r2SCAN gives Rb4H3I in Pm-3m a formation energy per atom of -0.53 eV per atom.